Computed values

compound	space group	case	theory	net spin on the atom (in its Voronoi cell) [electrons]
4H-SiC	#186	pair made of P at the Si position and Cl at the C position, 4H polytype, charge -1, spin 1/2, on the hexagonal site of C and the quasi-cubic site of Si, about C1 symmetry, nucleus: C with 4 Si at 1.84 to 1.89 Å, 1.84 Å from the atom with the most spin	PBEsol on HSE06 geometries	0.033